{"formula": "KPtO6I(11-20) surface", "sg": "No. 149", "case": "d_slab = 5.2 Å", "xc": "r2SCAN+D3(BJ)-ATM", "surface energy γ [J m⁻²]": 1.00}